{"formula": "zb-Al0.75Sc0.25N:Gd with Gd on 16.7% of cation sites", "case": "no applied stress, one SQS realization with cell contents Al28Sc12Gd8N48", "xc": "r2SCAN", "remark": "not checked against measurements", "lattice constant a [angstrom]": 4.649}
{"formula": "Si2H6/AlN(10-10), clean surface", "case": "1.08 intact molecules per nm²", "xc": "ωB97M-V//r2SCAN+rVV10", "remark": "not checked against measurements; at best metastable, as a reacted form is lower in r2SCAN+rVV10", "adsorption energy E_ads (negative = exothermic) [eV]": -0.88}
{"formula": "beta-Si3N4", "case": "Si_N-O_N pair, charge state -1, C1 symmetry", "xc": "HSE06 at r2SCAN's lattice", "defect bond length d_O-Si (shortest) [angstrom]": 1.595}
{"formula": "model 3 of the SiO2/Si(001) interface", "case": "Si dangling bond (backed by three Si, a model of the Pb1 centre) with added F near the interface, in the silicon, 1.1 Å away from interface 1", "xc": "HSE06", "remark": "one site in one model; the site was built around H, so may be tight; a lower structure may be missing; not checked against measurements", "passivation reaction energy ΔEr (products minus reactants, F2 molecules as the atom reservoir, EF at mid-gap of Si) [eV]": -4.57, "reaction energy ΔE of defect + HF → passivated defect + 1/2 H2 (Fermi level at Si midgap, negative when exothermic) [eV]": -1.66}